First-principles data

crystal  symmetry  system  theory  result
SnLiSr  P63/mmc, hexagonal  biaxially strained by +1% in the (0001) plane  MACE-MPA-0 (machine-learned potential)  E_strain 1.327 meV/atom; direction-averaged in-plane stress σip (positive for tension) 0.724 GPa
Ga3As3H2  -  sheet, on the lattice of Ga3P3H2  GGA-PBE  electron effective mass m* 0.32 m_0